Q: What does SevenNet-0 (machine-learned potential) give for Al3InO6 (C2/m) (remark: without LO-TO splitting)?
A: The highest zone-center phonon frequency is 829 cm⁻¹.

Q: What does PET-OMAD-S (machine-learned potential) give for As3Ga3In2Sb2 (R3m) (remark: without LO-TO splitting)?
A: The highest zone-center phonon frequency is 248 cm⁻¹.

Q: What does WC give for Pb2TiZn (P4/mmm) (remark: without LO-TO splitting)?
A: The highest zone-center phonon frequency is 179 cm⁻¹.

Q: What does MACE-MPA-0 (machine-learned potential) give for H6MnNaRb (F-43m) (remark: without LO-TO splitting)?
A: The highest zone-center phonon frequency is 1682 cm⁻¹.

Task: estimate the rVV10 result for C6H6N2O2Te (P-1) (remark: without LO-TO splitting).
Answer: highest zone-center phonon frequency 3334 cm⁻¹

Task: estimate the PET-OMAD-S (machine-learned potential) result for Al2InPtSi2Sr3 (Amm2) (remark: without LO-TO splitting).
Answer: highest zone-center phonon frequency 279 cm⁻¹

Q: What does SevenNet-0 (machine-learned potential) give for F6MnTl (R-3) (remark: without LO-TO splitting)?
A: The highest zone-center phonon frequency is 435 cm⁻¹.

Q: What does DFT-PBEsol give for Ga6MgSc (P4/mmm) (remark: without LO-TO splitting)?
A: The highest zone-center phonon frequency is 244 cm⁻¹.